When a ferroelectric Pca2_1 ZrO2(001) film sandwiched between Ti-terminated TiN(111) electrodes under short-circuit conditions (8 cation planes thick, rock-salt TiN strained to fit the film, abrupt single-domain model, polarization counted from cubic fluorite, with 1/2 O added and 1/2 H added for each outermost cation at its top interface) is calculated with r2SCAN+rVV10 (remark: not checked against measurements; a band edge is near the Fermi level in r2SCAN+rVV10, so carriers may spill into the film; electrons in the film probably pin an interface's barrier), the difference between the polarities in the two interfaces' mean electron barrier (polarized up minus down) is 0.26 eV.